Simulation summary

Compound  Symmetry  System  Functional  Calculated smallest direct gap [eV]
Al6Se5S  P3m1, #156  (0001) in-plane biaxial strain of +1.5%  DFT-LDA  1.668
Sn2GeS6  R-3  -  PBE0  2.930